Computed values

crystal	method	remark	γ<sub>GB</sub> [J/m2]	excess volume divided by interface area, δV [angstrom]
Σ25 (710)[001] symmetric tilt grain boundary in fcc Rh	r²SCAN	this method missed its lab check	1.54	0.28